First-principles data

Si(100)-(2×1):Cl (one Cl on each dimer atom) with 3.4 Cl per nm² replaced by F, removal of one surface atom as SiF(g), 1.18 nm² cell; r2SCAN+rVV10 (remark: not checked against measurements; an upper bound); removal energy (at the easiest site found, with any ligands taken from the surface) 6.11 eV